Calculated properties

formula; symmetry; system; method; remark; result
monoclinic Ca₄H₆BrCl; #12; under biaxial strain of +1.5% in the (010) plane, other dimensions fixed; r²SCAN+D3(BJ); -; "strain energy 2.131 meV/atom; average in-plane stress (tensile positive) 1.546 GPa"
tetragonal intermetallic Mg₆GaSn; #123; -; DFT-PBEsol; without LO-TO splitting; top zone-centre optical mode 262 cm-1
MgPd2Ga; Fm-3m; -; MS2; -; E_form -0.72 eV/atom
tetragonal intermetallic AgCuAl₂; #139; lattice parameters set to AgCuZn₂ values; DFT-PBEsol; -; "near-Fermi-level density of states (DOS, window half-width ≈ 0.2 eV) 0.368 states/eV per atom; mean Fermi velocity ⟨vF⟩ 8.437 10⁵ m/s; orientationally averaged unscreened plasma frequency 7.952 eV; Drude ħω_p (ab-plane component) 7.794 eV; Drude plasma frequency for light polarized along c 8.258 eV; direction-averaged ρλ 8.057 10⁻¹⁶ Ω m²"
triclinic Al₂SeSCl₂; #2; -; MACE-MPA-0+D3(BJ) (machine-learned potential); -; volume 25.6 Å^3/atom
C11b Ti₂Pd; -; under biaxial strain of +1.5% in the (110) plane, other dimensions fixed; WC; -; calculated bandgap energy 0.00 eV
tetragonal intermetallic Ti₃Pt₂Ga; #123; -; PET-OMAD-S (machine-learned potential); -; "elastic stiffness coefficient c44 99.41 GPa; Voigt-Reuss-Hill Poisson ratio ν_VRH 0.291; aggregate compressional wave velocity VP 4.787 km s⁻¹; polycrystalline shear wave velocity 2.600 km s⁻¹; Debye characteristic temperature from elastic data 350.2 K"
AlCu; P6/mmm; +1.2% uniaxial strain along [1-100]; r²SCAN+D4; -; "near-Fermi-level density of states (DOS, window half-width ≈ 0.2 eV) 0.284 states/eV per atom; strain energy 0.737 meV/atom; uniaxial tensile stress (negative in compression) 1.506 GPa"
Mg2SeTe; I-42d; +0.75% biaxial strain in the (100) plane; DFT-PBEsol; -; "strain energy 0.358 meV/atom; average in-plane stress (tensile positive) 0.265 GPa"
trigonal TiMoGeC₃; #156; -; PET-OMat-S (machine-learned potential); -; "Voigt–Reuss–Hill shear modulus 55.08 GPa; VRH Young's modulus 148.4 GPa; elastic stiffness coefficient c11 288.1 GPa; elastic stiffness coefficient c12 158.4 GPa; elastic stiffness coefficient c13 119.4 GPa; elastic stiffness coefficient c33 167.6 GPa"
orthorhombic Sn₂Pb₃Si₃ (tin lead silicide); #38; -; DFT (LDA); -; bulk elastic modulus 51 GPa
ZnSiN2; P3m1; at 9 GPa; DFT (r2SCAN); -; calculated minimum vertical band gap 1.406 eV
trigonal intermetallic Zr₃NiIn₂; #164; -; DFT-PBEsol; without LO-TO splitting; top zone-centre optical mode 220 cm-1
monoclinic ordered BaZn₀.₅Cd₀.₅Sn; #12; -; hybrid DFT (HSE06); -; near-Fermi-level density of states (DOS, window half-width ≈ 0.4 eV) 0.222 states/eV per atom
Y2RuNiZn; Imm2; -2% biaxial strain in the (001) plane; r²SCAN+rVV10; -; "near-Fermi-level density of states (DOS, window half-width ≈ 0.2 eV) 0.570 states/eV per atom; strain energy 7.404 meV/atom; average in-plane stress (tensile positive) -3.353 GPa"
tetragonal Rb₂NaTeH; #123; -; HSE12s; -; calculated minimum vertical band gap 2.409 eV